DFT results

crystal, symmetry, theory, remark, magnetic moment [μB/atom]
K4Zr6SbTe11, Pm, r²SCAN, -, 0.00
ZnPt₂Ti, Fm3̄m, r²SCAN, -, 0.00
Ni₄ThCa, P6/mmm, r²SCAN, the magnetic order is undecided, 0.00
Ni₂Th₂I, P6̄m2, r2SCAN+rVV10, -, 0.00
PdGdSb, P6₃mc, r²SCAN, the magnetic order is undecided, 0.00
NiZnF₆, P312, r2SCAN+rVV10, -, 0.00
FeRu3Si4, P4/mmm, r²SCAN, the magnetic order is undecided, 0.06
Cd₂OBr₂, P3̄m1, r2SCAN+rVV10, -, 0.00
TaCsO₃, R3̄, rev-vdW-DF2, -, 0.00
TaO(AsO4), P4/n, PBEsol, -, 0.00
ZnAg₂Cl₄, Fd3̄m, r2SCAN+rVV10, -, 0.00
Ir₂SrSi₂, I4/mmm, PBE, -, 0.00
Co₂CeSi₂, I4/mmm, r²SCAN, -, 0.08
KCl₃, Pa3̄, r2SCAN+rVV10, -, 0.00
NiGeTe, P2₁/c, PBEsol, -, 0.00
α-UO3, P-3m1, r2SCAN+rVV10, -, 0.00
Cs3IrF6, C2/m, r²SCAN, -, 0.00
Ca2LaMg4Ge4, Immm, r²SCAN, -, 0.00
HfAcN₂, R3̄m, r²SCAN, -, 0.00
PtTe₅, C2/m, r2SCAN+D4, -, 0.00
Na4ZnBeO4, I222, r²SCAN, -, 0.00
Gd₂EuO₄Cl, I4̄m2, r²SCAN, the magnetic order is undecided, 0.00
Rh2VTe4, C2/m, r²SCAN, -, 0.00
AcAlO₃, Pm3̄m, r²SCAN, -, 0.00
MgNiSb, Pnma, r²SCAN, -, 0.00
LiSbO₃, C2/m, r²SCAN, -, 0.00
ScNa₃F₆, Fm3̄m, r²SCAN, -, 0.00
Cs2Cu9Te2Se5, I4mm, PBE, -, 0.00
CsLiY2O4, R3m, r²SCAN, -, 0.00
NiCuSr₂N₂, P2₁/m, r²SCAN, -, 0.00
NiTaGe, Pnma, r²SCAN, -, 0.00
BiPbCsF₆, P2₁/m, r²SCAN, -, 0.00